{"formula": "zinc blende BeS", "sg": "#216", "case": "under 1.5 GPa pressure", "xc": "GGA-PBEsol", "computed band gap E_g [eV]": 2.87, "experimental value": "BeS (F-43m) at ambient pressure: band gap 5.5 eV"}
{"formula": "Mg2VTaN4", "sg": "#10", "xc": "HSE", "highest spin moment of any atom [Bohr magnetons]": 1.573}
{"formula": "TiAgAl2", "sg": "#225", "xc": "PET-OMat-S (machine-learned potential)", "average volume per atom [Å^3/atom]": 16.4}
{"formula": "Sr6Ca2N4Se", "sg": "#160", "case": "(0001)-plane biaxial strain: -0.8%", "xc": "HSE", "computed band gap E_g [eV]": 0.69}